Calculated properties

1. h-BN, N monovacancy adjacent to Al at the B position (V_N–Al_B), at the measured lattice, charge 0, spin 1/2, about C2 symmetry, nucleus: Al with 2 N at 1.79 Å, part of the defect, 2.19 Å from the atom with the most spin: r²SCAN on HSE06 geometries aluminum-27 nuclear quadrupole coupling eQV_zz/h 32.4 MHz, net spin within the atom's Voronoi cell 0.116 electrons
2. GaN (F-43m, no. 216), shear plane (111), shear direction [1-10], remaining stresses zero: r²SCAN bond distance r_Ga–N (bond with the largest elongation, shear strain 17.5%) 1.969 Å, bond distance r_Ga–N (bond with the largest elongation, shear strain 21%) 1.976 Å, bond distance r_Ga–N (bond with the largest elongation, shear strain 24.5%) 1.984 Å, bond distance r_Ga–N (bond with the largest elongation, shear strain 28%) 1.994 Å, bond distance r_Ga–N (bond with the largest elongation, shear strain 31.5%) 2.005 Å, bond distance r_Ga–N (bond with the largest elongation, shear strain 35%) 2.018 Å
3. amorphous Si2N2O with 1.7 NH2, 3.4 OH and 3.4 NH per nm², etch step (*N)(*O)2Si(NH2) + HF(g) + HF(g) → (*N)(*O)2SiF + HF(g) + NH3(g) (HF replacing NH2, with a second HF as the proton's relay), at the Si that starts bonded to O at 1.63, O at 1.64, N at 1.71 and N at 1.72 Å, whose 1.71 Å bond breaks, 1.18 nm² cell: r²SCAN+rVV10 (remark: its edge-sharing tetrahedra may be unusually reactive; one patch of a glass that a learned potential made; one site of one small amorphous model; the surface is metastable, as it has a lower form) vacuum-referenced energy of the slab's highest occupied state after reaction and desorption of any volatile product -5.92 eV, lowest unoccupied energy level of the slab relative to vacuum after the reaction step and removal of any gaseous product -1.45 eV, change in outward dipole moment per cell after the reaction step and removal of any gaseous product, relative to the surface before the step -0.21 e Å
4. polar o-Hf0.5Zr0.5O2 co-doped on the cation sublattice with Y (6.25%) and W (3.12%), unstressed, disorder represented by a single Zr15Hf14Y2WO64 quasirandom cell: r²SCAN+rVV10 (remark: not checked against measurements) average high-frequency dielectric constant ε_∞ 4.92
5. monoclinic Ga2O3, Zn at the Ga position adjacent to Ti at the Ga position (Zn_Ga–Ti_Ga), charge +1, spin 1/2, on the Ga site with 4 O at a mean 1.84 Å and the Ga site with 6 O at a mean 2.00 Å, about C1 symmetry, nucleus: O with 3 Ga at 1.87 to 2.01 Å, 2.43 Å from the atom with the most spin: r²SCAN on HSE06 geometries C_Q(¹⁷O) 1.07 MHz, net spin within the atom's Voronoi cell 0.242 electrons
6. amorphous In-Ga-Zn oxide (In:Ga:Zn = 4:1:1), Zn atom (bonded to 5 O; 3.77 Å from the defect) at an O vacancy with one H 2.6 Å away (charge -1; as H on metal; the missing O was bonded to 3 In and 1 Zn; the metals nearest to the vacant site are Ga at 1.7 Å, In at 1.7 Å, In at 2.5 Å, In at 2.9 Å and Zn at 3.2 Å): r²SCAN (remark: such values missed their lab check; a learned potential made the glass; metals trap two of the electrons, and in HSE06 such forms are almost never as stable as charge +1) ⁶⁷Zn C_Q 14.2 MHz, EFG tensor asymmetry 0.70
7. H-passivated Ge(100)-(2×1), each dimer atom bonded to one H, reaction Ge-H* + TiCl4 → Ge-Cl* + TiHCl3 (ligand's swap with surface hydrogen), periodic surface cell, 1.28 nm²: rev-vdW-DF2//r²SCAN+rVV10 (remark: not checked against measurements) activation energy from the adsorbed state 1.01 eV, ΔE_TS with reactants at infinite separation as reference 0.66 eV, reverse barrier from the adsorbed products 0.05 eV, overall energy barrier including desorption (largest rise from any state to a later one) 1.45 eV
8. zinc blende GaN with Be on 4.17% of the cation sites and Si on 4.17% of the cation sites, stress-free, one quasi-random Ga44Be2Si2N48 cell: DFT-LDA (remark: the same calculation in HSE06 missed its lab check) calculated energy gap (counting any defect levels) 2.03 eV
9. the reaction CH4* → CH3* + H* on Al/Sc-terminated Al3Sc(111) precovered with 8.6 CH3 per nm², 1.16 nm² cell: RPBE//rev-vdW-DF2 (remark: not checked against measurements) ΔE_rxn (species adsorbed separately) 1.38 eV
10. gas-phase ligand-exchange reaction Nb(CH3)2Cl3 + Al(CH3)3 → Nb(CH3)3Cl2 + Al(CH3)2Cl: ωB97X-D3(BJ) R_Nb–Cl (reacting bond in reactant 1) 2.31 Å, Mayer bond order in reactant 1 of the Nb–Cl bond involved in the reaction 1.15, Hirshfeld partial charge on the Nb atom of the first reactant 0.77 e, d(Al–C) of the reacting bond in the second reactant 1.96 Å, Mayer's bond order for the reacting aluminum-carbon bond in the second-listed reactant 1.05, Al Hirshfeld charge (reactant 2) 0.59 e
11. substitutional Sc on the Ti site at the 180° domain wall lying in the (100) plane of tetragonal BaTiO3, a and b fixed to the SrTiO3 lattice, q = -1, defect site (0.5, 0.5, 0.5) in the paraelectric reference cell, 65 Å² of wall per defect, wall kept planar as it moves: HSE06 on r²SCAN+rVV10 geometries (remark: not checked against measurements; uncorrected for its images' field, which can attract the wall; may not be converged with the cell's length) E_b (wall step through the defect, easier direction) 0.206 eV, activation energy of the single wall step that crosses the defect, taken in the harder direction 0.206 eV, highest overall energy barrier for domain-wall motion past the defect in the easier direction 0.467 eV, E_a for domain-wall motion past the defect (overall, hard direction) 0.468 eV
12. bare α-Al2O3(0001), band of the antisymmetric Al-O stretch of O bonded to three Al and Mo (the higher in wavenumber of 2 such; one mode per cell) at the reacting site after the step MoF6 → MoF5* + F*, 1.4 nm² cell: HSE06-D3(BJ) (remark: such values missed their lab check in r2SCAN+rVV10; the product may have lower forms) harmonic vibrational wavenumber ν̃ 778 cm⁻¹